Relaxed structures from a DFT study of interstitial C at the coincidence interface of tetragonal MoSi2(110) with O-terminated α-quartz SiO2(0001)

They can include metastable forms and reference structures, such as a clean host or a free molecule. Learned potentials proposed many of the starting structures, and made any amorphous part.

A periodic cell (CMo47O84Si129), relaxed in r2SCAN with the first 48 atoms held:
261
Lattice="13.5521 0 0 6.7438 11.755 0 -0.2335 0.089 22.9267" pbc="T T T"
Si 16.516 5.208 0.252
Si 14.206 8.975 0.281
Si 16.353 10.419 0.336
Si 7.395 2.476 0.444
Si 11.933 5.32 0.374
Si 7.378 5.059 0.493
Si 9.69 6.48 0.521
Si 7.354 10.395 0.459
Si 11.919 10.469 0.474
Mo 9.691 11.632 0.635
Si 2.939 2.711 0.666
Mo 9.672 3.852 0.741
Mo 14.16 3.919 0.703
Mo 7.372 7.801 0.739
Mo 16.52 7.82 0.676
Mo 18.681 11.581 0.721
Si 5.207 1.284 0.845
Mo 5.17 3.839 0.82
Si 14.221 6.475 0.783
Mo 11.906 7.844 0.814
Mo 14.148 11.671 0.774
Si 9.551 1.259 0.918
Si 5.196 6.381 0.853
Si 9.777 9.135 0.862
Si 18.684 9.075 0.961
Si 13.561 1.619 1.105
Si 11.735 5.017 20.385
Si 16.52 6.663 20.63
Si 7.005 3.799 20.745
Si 12.997 10.16 20.708
Si 10.858 0.272 20.845
Si 2.146 1.629 20.866
O 11.549 3.495 20.899
Si 7.978 8.313 20.953
O 2.802 5.294 21.49
O 13.618 8.91 21.526
O 2.365 0.235 21.636
O 16.378 7.924 21.607
O 7.434 2.557 21.688
O 6.739 5.064 21.739
O 11.591 6.006 21.662
O 17.234 10.795 21.851
O 12.468 11.173 21.883
O 11.331 1.356 22
O 8.478 7.139 22.009
O 7.2 9.367 21.969
O 1.94 2.75 22.056
Si 11.523 3.014 22.494
Si 4.031 0.561 2.941
Mo 1.803 1.884 2.884
Si 8.577 3.202 2.907
Si 13.053 3.307 2.926
Si 6.304 4.481 2.927
Si 10.81 4.5 2.853
Si 15.314 4.529 2.897
Mo 8.556 5.825 2.933
Si 10.822 7.129 2.938
Si 15.357 7.146 2.921
Si 8.515 8.41 2.934
Si 13.062 8.451 2.914
Si 8.553 11.034 2.888
Si 13.071 11.017 2.9
Si 17.55 11.031 2.887
Si 8.535 0.548 3.004
Mo 6.29 1.892 3.009
Mo 10.837 1.871 2.98
Si 4.05 3.228 2.965
Mo 4.039 5.829 3.013
Mo 13.077 5.84 2.96
Si 6.311 7.114 2.977
Si 17.536 8.418 3.02
Mo 6.298 9.724 3.013
Mo 10.788 9.742 3.017
Mo 15.328 9.725 3.006
Si 13.076 0.469 3.063
Si 5.191 1.241 5.184
Si 9.72 1.249 5.196
Si 0.675 1.255 5.209
Si 2.897 2.544 5.191
Si 7.436 2.544 5.215
Si 11.949 2.553 5.209
Mo 14.209 3.845 5.195
Mo 5.168 3.86 5.232
Mo 9.697 3.851 5.201
Si 2.906 5.168 5.229
Si 7.447 5.162 5.192
Si 11.947 5.164 5.204
Si 9.669 6.447 5.167
Si 5.148 6.461 5.217
Si 14.181 6.464 5.183
Mo 7.421 7.76 5.232
Mo 11.937 7.765 5.217
Si 5.168 9.081 5.235
Si 9.678 9.078 5.202
Si 14.202 9.087 5.193
Si 7.411 10.364 5.245
Si 11.928 10.377 5.22
Si 16.434 10.37 5.207
Mo 9.651 11.708 5.2
Mo 14.181 11.689 5.229
Mo 18.703 11.689 5.227
Mo 16.453 7.762 5.255
Si 4.037 0.571 7.414
Mo 10.823 1.905 7.444
Si 8.578 0.591 7.452
Si 13.064 0.594 7.462
Mo 1.778 1.903 7.457
Mo 6.307 1.883 7.46
Si 4.057 3.212 7.473
Si 8.6 3.18 7.482
Si 13.065 3.19 7.53
Si 6.3 4.488 7.471
Si 10.833 4.473 7.518
Si 15.324 4.497 7.528
Mo 4.03 5.826 7.512
Mo 8.57 5.779 7.458
Mo 13.084 5.803 7.48
Si 6.302 7.127 7.506
Si 10.8 7.098 7.452
Si 15.324 7.139 7.457
Si 8.536 8.407 7.492
Si 13.051 8.424 7.476
Si 17.608 8.471 7.538
Mo 6.279 9.729 7.463
Mo 10.788 9.72 7.452
Mo 15.311 9.741 7.485
Si 8.518 11.022 7.475
Si 13.047 11.037 7.493
Si 17.587 11.039 7.495
Si 5.12 1.26 9.628
Si 7.643 4.906 9.615
Mo 9.593 11.674 9.635
Mo 18.715 11.653 9.65
Si 9.806 1.247 9.713
Si 14.144 1.252 9.674
Si 2.936 2.456 9.651
Si 7.405 2.485 9.74
Mo 5.21 3.856 9.655
Si 12.038 5.073 9.75
Si 14.171 6.471 9.707
Si 5.051 6.64 9.714
Mo 7.393 7.745 9.71
Mo 11.933 7.748 9.661
Mo 16.43 7.86 9.73
Si 9.701 9.046 9.715
Si 7.39 10.327 9.74
Si 11.833 10.369 9.748
Si 16.402 10.471 9.736
Mo 14.121 11.721 9.684
Mo 9.787 3.799 9.771
Mo 14.299 3.804 9.784
Si 2.925 5.257 9.782
Si 9.67 6.442 9.756
Si 14.166 9.144 9.764
Mo 5.179 9.189 10.375
C 6.328 5.64 10.633
Mo 11.981 2.484 10.798
Si 6.735 0.542 11.909
O 10.036 3.627 11.935
Si 15.652 4.005 11.851
Si 7.312 6.498 11.941
Si 8.936 11.396 11.903
Si 12.262 7.6 11.991
Si 16.6 8.724 11.968
O 3.532 3.276 12.329
O 5.396 1.308 12.481
O 12.499 2 12.607
O 18.218 8.9 12.567
O 0.86 0.07 12.74
O 8.54 5.708 12.685
O 13.569 7.015 12.769
O 9.64 10.261 12.807
O 15.709 9.65 12.945
O 15.296 4.972 13.121
O 7.609 0.233 13.241
Si 9.36 4.386 13.192
O 6.25 6.792 13.158
O 11.291 8.133 13.178
Si 4.502 2.396 13.311
Si 13.388 1.044 13.562
Si 5.487 8.063 13.75
Si 14.31 6.046 13.838
Si 10.452 9.347 13.841
O 8.245 3.505 14.044
Si 15.215 10.818 13.958
O 5.555 3.354 14.067
O 10.528 4.869 14.234
O 3.498 1.594 14.297
O 6.619 9.017 14.402
O 12.39 0.151 14.482
O 14.386 1.897 14.531
O 11.537 10.32 14.542
O 13.16 5.268 14.645
O 16.505 11.489 14.613
O 4.331 7.539 14.733
O 15.255 6.977 14.771
O 9.34 8.68 14.787
Si 6.91 3.467 14.971
O 14.211 10.126 15.007
Si 2.248 1.811 15.323
Si 11.697 5.092 15.323
Si 7.857 8.728 15.426
Si 17.857 11.735 15.457
Si 16.613 7.122 15.646
Si 12.725 10.224 15.642
O 6.738 4.81 15.854
O 6.951 2.179 15.96
O 2.447 3.222 16.06
O 7.606 7.294 16.08
O 11.382 6.431 16.188
O 2.29 0.557 16.342
O 10.875 1.322 16.316
O 11.834 3.803 16.289
O 3.368 5.705 16.353
O 12.488 8.867 16.448
O 18.072 10.448 16.42
O 7.846 9.917 16.494
O 12.633 11.549 16.545
O 16.434 8.328 16.707
Si 7.262 5.945 16.873
Si 6.527 1.155 17.138
Si 2.708 4.426 17.099
Si 11.291 2.596 17.209
Si 11.931 7.561 17.206
Si 8.488 11.138 17.313
Si 17.311 9.467 17.47
O 8.625 5.407 17.554
O 14.831 4.872 17.713
O 7.897 0.77 17.924
O 6.105 6.318 17.943
O 9.977 3.132 17.99
O 13.208 6.994 18.008
O 5.375 1.791 18.08
O 10.7 8.076 18.135
O 12.463 2.111 18.221
O 3.748 3.908 18.212
O 9.713 10.579 18.22
O 7.261 11.714 18.173
O 4.905 8.722 18.347
O 16.266 10.37 18.322
Si 9.345 4.471 18.648
Si 14.167 5.93 18.75
Si 5.559 7.392 19.033
Si 15.334 11.521 18.985
Si 13.234 0.982 19.085
Si 4.531 2.776 19.056
Si 10.349 9.351 19.077
O 10.564 5.32 19.303
O 15.372 6.705 19.478
O 8.214 4.065 19.718
O 13.215 5.115 19.759
O 11.727 9.799 19.778
O 14.138 10.845 19.813
O 3.423 1.958 19.916
O 4.431 6.673 19.916
O 6.862 7.812 19.913
O 18.888 11.83 19.893
O 9.564 0.641 19.96
O 5.605 3.505 20.003
O 0.749 1.699 20.054
O 9.248 8.91 20.185

A periodic cell (CMo47O84Si129), relaxed in r2SCAN with the first 48 atoms held:
261
Lattice="13.5521 0 0 6.7438 11.755 0 -0.2335 0.089 22.9267" pbc="T T T"
Si 16.516 5.208 0.252
Si 14.206 8.975 0.281
Si 16.353 10.419 0.336
Si 7.395 2.476 0.444
Si 11.933 5.32 0.374
Si 7.378 5.059 0.493
Si 9.69 6.48 0.521
Si 7.354 10.395 0.459
Si 11.919 10.469 0.474
Mo 9.691 11.632 0.635
Si 2.939 2.711 0.666
Mo 9.672 3.852 0.741
Mo 14.16 3.919 0.703
Mo 7.372 7.801 0.739
Mo 16.52 7.82 0.676
Mo 18.681 11.581 0.721
Si 5.207 1.284 0.845
Mo 5.17 3.839 0.82
Si 14.221 6.475 0.783
Mo 11.906 7.844 0.814
Mo 14.148 11.671 0.774
Si 9.551 1.259 0.918
Si 5.196 6.381 0.853
Si 9.777 9.135 0.862
Si 18.684 9.075 0.961
Si 13.561 1.619 1.105
Si 11.735 5.017 20.385
Si 16.52 6.663 20.63
Si 7.005 3.799 20.745
Si 12.997 10.16 20.708
Si 10.858 0.272 20.845
Si 2.146 1.629 20.866
O 11.549 3.495 20.899
Si 7.978 8.313 20.953
O 2.802 5.294 21.49
O 13.618 8.91 21.526
O 2.365 0.235 21.636
O 16.378 7.924 21.607
O 7.434 2.557 21.688
O 6.739 5.064 21.739
O 11.591 6.006 21.662
O 17.234 10.795 21.851
O 12.468 11.173 21.883
O 11.331 1.356 22
O 8.478 7.139 22.009
O 7.2 9.367 21.969
O 1.94 2.75 22.056
Si 11.523 3.014 22.494
Si 4.026 0.563 2.939
Mo 1.798 1.884 2.883
Si 8.572 3.206 2.906
Si 13.046 3.308 2.924
Si 6.301 4.484 2.927
Si 10.804 4.504 2.854
Si 15.308 4.531 2.894
Mo 8.553 5.83 2.937
Si 10.817 7.132 2.94
Si 15.352 7.148 2.919
Si 8.512 8.413 2.937
Si 13.057 8.454 2.913
Si 8.548 11.036 2.89
Si 13.066 11.021 2.901
Si 17.545 11.035 2.884
Si 8.53 0.553 3.004
Mo 6.287 1.893 3.007
Mo 10.832 1.873 2.983
Si 4.045 3.23 2.963
Mo 4.034 5.832 3.008
Mo 13.07 5.843 2.957
Si 6.31 7.118 2.978
Si 17.533 8.421 3.016
Mo 6.294 9.728 3.014
Mo 10.783 9.745 3.021
Mo 15.323 9.729 3.002
Si 13.069 0.472 3.065
Si 5.181 1.247 5.183
Si 0.666 1.259 5.21
Si 9.71 1.261 5.196
Si 2.888 2.549 5.188
Si 7.43 2.556 5.216
Si 11.936 2.562 5.209
Mo 14.198 3.848 5.186
Mo 5.16 3.863 5.22
Mo 9.686 3.862 5.201
Si 7.438 5.168 5.19
Si 11.937 5.168 5.203
Si 16.446 5.171 5.223
Si 5.144 6.464 5.211
Si 9.655 6.454 5.18
Si 14.175 6.466 5.179
Mo 7.415 7.771 5.24
Mo 11.929 7.769 5.219
Mo 16.444 7.772 5.243
Si 5.159 9.084 5.227
Si 9.672 9.084 5.215
Si 14.196 9.093 5.189
Si 7.404 10.367 5.245
Si 11.921 10.383 5.224
Si 16.426 10.377 5.202
Mo 9.642 11.71 5.204
Mo 14.175 11.696 5.227
Mo 18.697 11.69 5.236
Si 4.03 0.581 7.431
Si 8.557 0.613 7.448
Mo 6.299 1.9 7.444
Si 10.808 7.102 7.442
Si 15.318 7.137 7.445
Si 13.038 0.628 7.463
Mo 1.759 1.913 7.451
Mo 10.8 1.931 7.45
Si 4.038 3.215 7.454
Si 8.569 3.216 7.494
Si 13.055 3.203 7.523
Si 6.282 4.503 7.473
Si 10.81 4.485 7.525
Si 15.314 4.495 7.521
Mo 4.01 5.824 7.467
Mo 8.544 5.794 7.49
Mo 13.077 5.801 7.475
Si 6.283 7.121 7.506
Si 8.543 8.406 7.519
Si 13.059 8.433 7.469
Si 17.594 8.46 7.52
Mo 6.259 9.712 7.496
Mo 10.787 9.713 7.468
Mo 15.303 9.751 7.476
Si 8.512 11.035 7.466
Si 13.042 11.05 7.496
Si 17.561 11.055 7.491
Si 5.101 1.272 9.626
Mo 5.134 3.859 9.6
Mo 9.583 11.678 9.595
Mo 18.635 11.731 9.636
Si 14.13 1.249 9.701
Si 9.738 1.305 9.704
Si 2.916 2.441 9.665
Si 7.36 2.565 9.716
Si 7.434 5.085 9.73
Si 12.027 5.081 9.748
Si 5.146 6.449 9.722
Si 9.719 6.419 9.698
Si 14.195 6.442 9.701
Mo 7.443 7.706 9.748
Mo 11.984 7.744 9.658
Mo 16.452 7.85 9.696
Si 7.209 10.468 9.665
Si 16.381 10.497 9.741
Mo 14.116 11.753 9.687
Mo 14.282 3.798 9.798
Mo 9.723 3.86 9.778
Si 2.95 5.228 9.754
Si 9.84 8.912 9.765
Si 14.186 9.159 9.758
Si 11.861 10.415 9.767
Mo 18.608 9.109 10.214
C 8.543 9.762 10.721
Mo 11.933 2.51 10.788
Si 6.732 0.535 11.922
O 10.049 3.658 11.941
Si 15.583 3.934 11.893
Si 7.598 6.639 11.916
Si 16.636 8.747 11.941
Si 8.829 11.134 11.898
Si 12.273 7.648 11.986
O 3.466 3.225 12.383
O 5.401 1.317 12.483
O 18.238 8.785 12.545
O 12.477 1.941 12.572
O 7.464 11.645 12.66
O 8.728 5.825 12.75
O 13.519 7.048 12.842
O 6.312 6.663 12.949
O 15.75 9.634 12.96
O 9.882 10.691 13.044
O 15.286 4.998 13.091
O 11.254 8.286 13.066
Si 9.446 4.42 13.227
O 7.579 0.168 13.26
Si 4.524 2.402 13.331
Si 13.41 0.981 13.493
Si 5.538 7.903 13.652
Si 14.334 6.072 13.849
Si 10.537 9.493 13.871
O 5.609 3.399 13.999
Si 15.273 10.815 13.967
O 8.282 3.59 14.055
O 0.955 1.853 14.34
O 10.635 4.841 14.257
O 6.673 8.858 14.304
O 3.63 1.633 14.428
O 12.46 0.18 14.538
O 16.575 11.549 14.531
O 11.715 10.252 14.649
O 13.248 5.269 14.717
O 15.327 7.006 14.721
O 4.446 7.336 14.685
O 9.37 8.778 14.721
Si 6.926 3.506 14.957
O 14.372 10.136 15.115
Si 2.267 1.779 15.294
Si 11.771 5.115 15.368
Si 7.897 8.703 15.373
Si 17.884 11.781 15.447
Si 16.688 7.067 15.605
Si 12.881 10.207 15.747
O 6.961 2.21 15.942
O 6.722 4.836 15.853
O 7.741 7.257 16.033
O 2.34 3.172 16.092
O 11.431 6.496 16.156
O 2.229 0.505 16.287
O 10.876 1.377 16.284
O 3.332 5.643 16.331
O 11.874 3.857 16.373
O 18.066 10.498 16.423
O 7.79 9.877 16.457
O 16.558 8.301 16.639
O 12.66 8.875 16.594
O 12.724 11.552 16.603
Si 7.284 5.964 16.861
Si 6.567 1.195 17.145
Si 2.671 4.381 17.1
Si 11.303 2.611 17.225
Si 11.97 7.573 17.24
Si 8.447 11.097 17.277
Si 17.324 9.484 17.451
O 8.615 5.388 17.566
O 14.819 4.841 17.748
O 7.936 0.833 17.944
O 6.113 6.404 17.89
O 9.984 3.128 18.008
O 5.396 1.809 18.077
O 13.173 6.927 18.079
O 10.705 8.091 18.116
O 12.463 2.087 18.227
O 3.739 3.882 18.195
O 9.683 10.555 18.184
O 7.24 11.677 18.163
O 16.222 10.352 18.273
O 4.905 8.779 18.377
Si 9.351 4.467 18.66
Si 14.17 5.892 18.792
Si 5.554 7.427 19.026
Si 15.331 11.522 18.971
Si 13.238 0.957 19.082
Si 4.535 2.775 19.055
Si 10.342 9.357 19.067
O 10.578 5.327 19.293
O 15.371 6.701 19.484
O 8.229 4.068 19.738
O 13.241 5.074 19.817
O 11.715 9.81 19.78
O 14.126 10.851 19.797
O 9.572 0.621 19.948
O 3.436 1.956 19.927
O 4.425 6.682 19.891
O 6.857 7.811 19.92
O 18.895 11.817 19.906
O 0.761 1.683 20.036
O 5.608 3.521 19.993
O 9.245 8.907 20.176

A periodic cell (CMo47O84Si129), relaxed in r2SCAN with the first 48 atoms held:
261
Lattice="13.5521 0 0 6.7438 11.755 0 -0.2335 0.089 22.9267" pbc="T T T"
Si 16.516 5.208 0.252
Si 14.206 8.975 0.281
Si 16.353 10.419 0.336
Si 7.395 2.476 0.444
Si 11.933 5.32 0.374
Si 7.378 5.059 0.493
Si 9.69 6.48 0.521
Si 7.354 10.395 0.459
Si 11.919 10.469 0.474
Mo 9.691 11.632 0.635
Si 2.939 2.711 0.666
Mo 9.672 3.852 0.741
Mo 14.16 3.919 0.703
Mo 7.372 7.801 0.739
Mo 16.52 7.82 0.676
Mo 18.681 11.581 0.721
Si 5.207 1.284 0.845
Mo 5.17 3.839 0.82
Si 14.221 6.475 0.783
Mo 11.906 7.844 0.814
Mo 14.148 11.671 0.774
Si 9.551 1.259 0.918
Si 5.196 6.381 0.853
Si 9.777 9.135 0.862
Si 18.684 9.075 0.961
Si 13.561 1.619 1.105
Si 11.735 5.017 20.385
Si 16.52 6.663 20.63
Si 7.005 3.799 20.745
Si 12.997 10.16 20.708
Si 10.858 0.272 20.845
Si 2.146 1.629 20.866
O 11.549 3.495 20.899
Si 7.978 8.313 20.953
O 2.802 5.294 21.49
O 13.618 8.91 21.526
O 2.365 0.235 21.636
O 16.378 7.924 21.607
O 7.434 2.557 21.688
O 6.739 5.064 21.739
O 11.591 6.006 21.662
O 17.234 10.795 21.851
O 12.468 11.173 21.883
O 11.331 1.356 22
O 8.478 7.139 22.009
O 7.2 9.367 21.969
O 1.94 2.75 22.056
Si 11.523 3.014 22.494
Si 4.035 0.569 2.94
Mo 1.805 1.891 2.88
Si 8.584 3.213 2.916
Si 13.054 3.314 2.926
Si 6.312 4.489 2.928
Si 10.812 4.509 2.857
Si 15.317 4.535 2.893
Mo 8.563 5.834 2.946
Si 10.825 7.134 2.943
Si 15.36 7.152 2.921
Si 8.52 8.415 2.937
Si 13.065 8.458 2.913
Si 8.557 11.04 2.89
Si 13.076 11.026 2.901
Si 17.554 11.039 2.886
Si 8.54 0.559 3.006
Mo 6.297 1.9 3.008
Mo 10.84 1.88 2.984
Si 4.056 3.236 2.964
Mo 4.044 5.836 3.011
Mo 13.078 5.847 2.963
Si 6.318 7.12 2.977
Si 17.541 8.425 3.019
Mo 6.303 9.729 3.014
Mo 10.793 9.748 3.017
Mo 15.334 9.734 3.001
Si 13.078 0.475 3.064
Si 0.68 1.266 5.204
Si 5.201 1.258 5.184
Si 9.728 1.269 5.203
Si 2.905 2.558 5.182
Si 7.449 2.565 5.226
Si 11.948 2.569 5.21
Mo 5.181 3.873 5.229
Mo 9.701 3.875 5.219
Mo 14.213 3.854 5.191
Si 2.91 5.18 5.225
Si 7.458 5.178 5.205
Si 11.951 5.179 5.225
Si 5.16 6.473 5.213
Si 9.675 6.462 5.197
Si 14.188 6.474 5.184
Mo 7.434 7.77 5.244
Mo 11.945 7.778 5.221
Mo 16.459 7.778 5.245
Si 5.174 9.091 5.237
Si 9.689 9.094 5.205
Si 14.213 9.102 5.187
Si 7.418 10.375 5.241
Si 11.942 10.396 5.215
Si 16.443 10.385 5.201
Mo 9.657 11.724 5.194
Mo 14.193 11.708 5.225
Mo 18.71 11.699 5.232
Si 4.05 0.595 7.412
Mo 1.788 1.911 7.446
Mo 10.797 9.767 7.432
Si 8.585 0.619 7.453
Si 13.064 0.614 7.454
Mo 6.322 1.914 7.459
Mo 10.826 1.93 7.459
Si 4.066 3.228 7.45
Si 8.609 3.228 7.527
Si 13.083 3.2 7.508
Si 6.314 4.52 7.49
Si 15.337 4.511 7.517
Mo 4.037 5.836 7.468
Mo 8.594 5.806 7.548
Mo 13.099 5.8 7.493
Si 6.306 7.141 7.51
Si 10.829 7.129 7.476
Si 15.336 7.146 7.452
Si 8.554 8.436 7.489
Si 13.082 8.459 7.45
Si 17.622 8.472 7.544
Mo 6.283 9.728 7.483
Mo 15.329 9.762 7.471
Si 8.525 11.04 7.471
Si 13.066 11.068 7.495
Si 17.585 11.056 7.487
Si 10.839 4.502 7.576
Si 0.628 1.242 9.649
Si 5.141 1.266 9.627
Si 2.959 2.47 9.644
Mo 5.165 3.866 9.607
Mo 11.969 7.85 9.592
Mo 9.6 11.689 9.63
Mo 18.709 11.69 9.639
Si 9.772 1.293 9.702
Si 7.4 2.555 9.729
Si 2.968 5.244 9.747
Si 5.138 6.478 9.729
Si 14.181 6.508 9.725
Mo 7.439 7.756 9.749
Mo 16.453 7.848 9.706
Si 9.75 9.136 9.712
Si 16.421 10.476 9.74
Mo 14.152 11.76 9.688
Mo 14.333 3.8 9.779
Si 12.108 4.898 9.787
Si 7.447 5.097 9.767
Si 9.658 6.662 9.776
Si 14.192 9.171 9.752
Si 7.375 10.341 9.755
Si 11.883 10.392 9.753
Mo 9.756 3.821 9.869
Mo 5.142 9.139 10.26
Mo 12.041 2.363 10.78
C 11.05 6.041 10.807
Si 6.744 0.534 11.915
Si 15.563 3.909 11.889
Si 7.539 6.687 11.936
Si 11.981 7.211 11.94
Si 16.608 8.724 11.936
Si 8.962 11.352 11.904
O 9.813 3.585 11.97
O 3.458 3.204 12.341
O 5.394 1.301 12.474
O 18.214 8.853 12.534
O 12.514 1.921 12.593
O 13.348 6.738 12.73
O 7.617 11.743 12.747
O 8.585 5.818 12.82
O 9.657 10.189 12.774
O 6.195 6.672 12.902
O 15.71 9.612 12.941
O 11.059 7.911 13.094
O 15.233 4.862 13.16
O 7.561 0.163 13.266
Si 4.467 2.351 13.312
Si 9.31 4.406 13.253
Si 13.4 0.966 13.558
Si 5.465 7.912 13.639
Si 14.219 5.946 13.831
Si 10.442 9.222 13.787
Si 15.213 10.77 13.962
O 5.489 3.339 14.073
O 8.171 3.569 14.104
O 3.494 1.517 14.304
O 10.544 4.787 14.254
O 6.621 8.808 14.337
O 11.629 10.126 14.42
O 12.398 0.094 14.487
O 14.388 1.849 14.505
O 4.312 7.35 14.608
O 16.507 11.479 14.575
O 15.199 6.95 14.664
O 13.177 5.171 14.774
O 9.33 8.706 14.831
Si 6.827 3.458 15.001
O 14.259 10.07 15.052
Si 2.233 1.718 15.319
Si 11.678 5.037 15.374
Si 7.833 8.642 15.42
Si 17.848 11.692 15.443
Si 16.571 7.032 15.54
Si 12.736 10.149 15.604
O 6.619 4.776 15.909
O 6.897 2.149 15.957
O 2.422 3.096 16.112
O 7.65 7.2 16.078
O 11.35 6.404 16.192
O 2.236 0.422 16.28
O 10.869 1.266 16.323
O 3.276 5.614 16.263
O 11.778 3.767 16.362
O 18.049 10.389 16.384
O 12.574 11.513 16.448
O 12.477 8.839 16.478
O 7.716 9.829 16.493
O 16.462 8.249 16.603
Si 7.252 5.882 16.896
Si 6.492 1.083 17.105
Si 2.699 4.346 17.089
Si 11.269 2.525 17.245
Si 11.942 7.512 17.212
Si 8.438 11.031 17.286
Si 17.287 9.393 17.415
O 8.619 5.291 17.522
O 14.854 4.78 17.772
O 7.874 0.671 17.86
O 6.13 6.295 17.982
O 13.243 6.922 17.955
O 5.368 1.704 18.096
O 9.963 3.037 18.056
O 12.464 2.043 18.225
O 3.805 3.878 18.161
O 10.741 8.003 18.192
O 9.691 10.467 18.151
O 7.273 11.652 18.198
O 4.879 8.673 18.314
O 16.227 10.279 18.27
Si 9.355 4.414 18.656
Si 14.189 5.888 18.752
Si 15.336 11.46 18.943
Si 4.548 2.743 19.039
Si 5.559 7.381 19.041
Si 13.248 0.932 19.097
Si 10.36 9.308 19.075
O 10.58 5.287 19.276
O 15.387 6.696 19.463
O 8.234 4.075 19.752
O 13.225 5.121 19.785
O 11.723 9.816 19.77
O 14.149 10.829 19.818
O 9.588 0.585 19.898
O 3.423 1.968 19.916
O 4.44 6.665 19.937
O 6.857 7.835 19.91
O 18.909 11.798 19.928
O 0.756 1.685 20.045
O 5.629 3.486 19.972
O 9.259 8.899 20.195
